Simulation summary

r²SCAN run on IrO2 (P42/mnm), Cu migration by the interstitial mechanism (remark: not checked against measurements; a structure wasn't relaxed in its final electronic state) finished: migration barrier (along [001]) = 0.07 eV, migration barrier (in all three dimensions) = 2.71 eV, solution energy at the highest saddle (against bulk Cu) = 2.90 eV
r²SCAN run on alpha-Al2O3 (R-3c, #167), N(O)-N(O) associate, most favourable atomic arrangement for each defect charge (remark: not checked against measurements) finished: relaxation volume (charge +2, Fermi level at the valence band top) = 8.3 Å³, relaxation volume (charge +2, Fermi level at the conduction band bottom) = 24.2 Å³
r2SCAN+rVV10 run on slab model of the tetragonal ZrO2 (100) surface (P42/nmc, free-standing, 8 cation layers), hkl relative to a 3.6 Å × 3.6 Å × 5.2 Å cell, unpassivated (remark: not checked against measurements; the film left that phase as it relaxed, and what it became depends on the search) finished: spacing between cation layers 1 and 2 (counted from the surface, mean of both faces) = 1.169 Å, spacing between cation layers 2 and 3 (counted from the surface, mean of both faces) = 2.474 Å, spacing between cation layers 3 and 4 (counted from the surface, mean of both faces) = 1.331 Å, spacing between cation layers 4 and 5 (counted from the surface, mean of both faces) = 2.352 Å
LAK run on CaAuCd (Pnma), r2SCAN structure, axes b < a < c finished: mean Fermi velocity = 7.01 ×10⁵ m/s
PBE0-D3(BJ)//ωB97X-D3(BJ) run on RuClBr + Br⁺ + 2e⁻ channel in the electron ionization of gas-phase RuClBr2 (remark: not checked against measurements) finished: thermochemical threshold energy at 0 K = 13.77 eV
r²SCAN run on LuAu2 (I4/mmm), r2SCAN structure finished: product ρλ of resistivity and mean free path (constant mean free path, along a) = 16.4 ×10⁻¹⁶ Ω m², product ρλ of resistivity and mean free path (constant mean free path, along c) = 13.9 ×10⁻¹⁶ Ω m², product ρλ of resistivity and mean free path (constant mean free path, from the conductivity's mean over directions) = 15.5 ×10⁻¹⁶ Ω m²
rev-vdW-DF2//r2SCAN+rVV10 run on bare TiN(100), reaction Ru(EtCp)(dmpd) → Ru(dmpd)* + EtCp* (Ru(EtCp)(dmpd) = (2,4-dimethylpentadienyl)(ethylcyclopentadienyl)ruthenium) at a full inhibitor layer of 3-hexyne (bound by hexyne → C6H9* + ½ H2; 2.8 per nm²), 1.78 nm² cell (remark: not checked against measurements; a surface atom is drawn up, over an unknown barrier; from a constrained structure, not a true saddle) finished: transition-state energy (relative to the separated reactants) = 4.58 eV, activation barrier (from the adsorbed state) = 5.32 eV, shift of the transition-state energy by the inhibitor (inhibited less uninhibited surface, each at its best site) = 3.96 eV
LAK + Boltzmann transport with a constant mean free path run on orthorhombic Nb4V2Si5 (Ibam, #72), crystal structure from r2SCAN, cell edges c, a, b in order of increasing length (remark: the same calculation in r2SCAN missed its lab check; a component's sign depends on the scattering that is assumed) finished: ordinary weak-field Hall coefficient at 295 K (negative if electron-like) (field along a) = -2.48 ×10⁻¹⁰ m³/C, ordinary weak-field Hall coefficient at 295 K (negative if electron-like) (field along b) = -2.54 ×10⁻¹⁰ m³/C, ordinary weak-field Hall coefficient at 295 K (negative if electron-like) (field along c) = 0.859 ×10⁻¹⁰ m³/C, ordinary weak-field Hall coefficient at 295 K (negative if electron-like) (averaged over directions) = -1.39 ×10⁻¹⁰ m³/C